Within HSE06, rhombohedral Ca2LuSbO6 [R-3, #148] is found to have a computed E_gap of 5.6 eV.
orthorhombic BiAuO2 [Cmcm, #63] was studied in r²SCAN, where its E_form equals -0.8 eV per atom.
The (100) surface of TmN [Fm-3m] was studied in r²SCAN, where its surface formation energy equals 1.3 J/m².
a hexagonal WNiP(11-21) slab [P-62m, #189] was studied in r²SCAN, where its r2SCAN molecular adsorption energy of H2S equals -1.23 eV.
Within r²SCAN, an orthorhombic TaSi(121) slab [Immm, #71] is found to have a surface formation energy of 2.3 J/m².
The (001) surface of UMn4Al8 [I4/mmm] was studied in r²SCAN, where its electron work function equals 3.7 eV.
K2SrCdSb2 [Pmc21] was studied in the study of doping limits (r2SCAN, against HSE06's band edges), where its CBM energy minus n-type Fermi-level pinning energy equals -0.31 eV and its lowest Fermi level attainable by p-type doping, referenced to the VBM equals -0.04 eV.
Within HSE06, rhombohedral VSi15N32 [R-3, #148] is found to have a computed E_gap of 2.3 eV.
RbScHBP2O9 [P-1] was studied in DD-RSH-CAM with spin-orbit coupling, where its computed E_gap equals 10.2 eV.
Within r2SCAN+rVV10, a tetragonal YbAgS2(101) slab [I41/amd, #141] is found to have a surface formation energy of 0.7 J/m².
Within r²SCAN, trigonal KNb6S8 [P-3, #147] is found to have a mean atomic volume of 18 A^3/atom.
Within r2SCAN disordered spins, orthorhombic Fe6GaAl5 [Cmmm, #65] (transition: Néel) is found to have a mean-field Néel temperature T_N from disordered spin configurations of 1616 K.
orthorhombic BiInO2 [Pnma, #62] was studied in r2SCAN+rVV10, where its net magnetic moment μ equals 0.0 μB per atom.
monoclinic Mg5Ti13O30 [Pm, #6] was studied in r²SCAN, where its density ρ equals 3.72 g/cm^3, its E_compound − E_competing phases equals 0 meV/atom, its E_coh per atom equals 6.49 eV per atom and its DOS(EF) equals 0.14 per eV per atom.
Within a fit to the RPA's screening (on r2SCAN's bands), orthorhombic ordered CdSe0.2S0.8 [Cmc21, #36] is found to have an inverse screening radius of 1.21 Å⁻¹.
triclinic K2U3Te4O18 [P-1, #2] was studied in HSE06, where its computed E_gap equals 3.8 eV.
Within r²SCAN, Mg3Al2Ge3O12 [Ia-3d] is found to have a net magnetic moment μ of 0.0 μB per atom.
Within G0W0@r2SCAN, perovskite LaInO3 (start: r²SCAN) is found to have a lowest direct r2SCAN+G0W0 bandgap of 4.70 eV and an energy of the minimum direct gap above Eg in r²SCAN-based G₀W₀ of 0.00 eV.
Within r2SCAN+rVV10, the (10-17) surface of Sc2ON [R-3m] is found to have an electron work function of 2.7 eV.
Within DD-r2SCANH with spin-orbit coupling, tetragonal LiCu2SbS4 [I-42m, #121] is found to have a minimum direct energy gap less the fundamental gap with the dielectric-dependent hybrid DD-r²SCANH of 0.00 eV.
Within HSE06, HgGaSbTe [R3m] is found to have a computed smallest direct band-gap energy Eg,dir of 0.22 eV.
Within r²SCAN, tetragonal BaGaAlS4 [P4/nbm, #125] is found to have an E_form of -1.6 eV per atom.
Within HSE06 with spin-orbit coupling where it matters, at 300 K, tetragonal Ga2SiS [I-42d, #122] is found to have a hole density-of-states effective mass (HSE06) of 2.47 m₀.
a pyrochlore Gd2Ti2O7(111) slab was studied in r²SCAN, where its surface formation energy equals 1.2 J/m².
Within HSE06, monoclinic NaSr8Cu15O16 [C2/m, #12] is found to have a computed band gap including spin-orbit coupling of 3.25 eV, a density ρ of 5.38 g/cm^3 and an E_compound − E_competing phases of 18 meV/atom.
A neutral missing O atom in monoclinic BiIrO4 [P21/c, #14] was studied in r²SCAN, where its change in total supercell magnetisation on introducing a vacancy equals 1.18 μ_B.
Within r²SCAN, monoclinic FeSiB [C2/m, #12] is found to have an elastic shear modulus of 156 GPa and an elastic modulus of 376 GPa.
monoclinic Ca4GaNbO8 [P21/c, #14] was studied in r²SCAN, where its E_form equals -3.0 eV per atom.
Within r²SCAN, monoclinic SbB3O6 [C2, #5] is found to have a mean atomic volume of 11 A^3/atom.
Within r2SCAN+rVV10, monoclinic Zn2Sn2Sb3As [C2, #5] is found to have an E_form of -0.1 eV per atom.
Mn3Pd5Sn2 [R-3m] was studied in r²SCAN, where its E_form equals -0.5 eV per atom.
Within r2SCAN+rVV10, tetragonal Tm10S19 [P42/n, #86] is found to have a density ρ of 6.84 g/cm^3 and an E_compound − E_competing phases of -14 meV/atom.